{"formula": "(100) 180° domain wall in orthorhombic Pca21 ZrO₂", "case": "with the tetragonal pattern reversed and the polar layers shifted by half a cell", "xc": "r²SCAN", "remark": "not checked against measurements", "domain wall formation energy per unit area [mJ/m²]": 754.4, "E_m of the whole wall for one step, with O retained in its cation tetrahedron [mJ/m²]": 244.7, "polarization change across the domain wall, O staying in its cation tetrahedron [μC/cm2]": 103.1}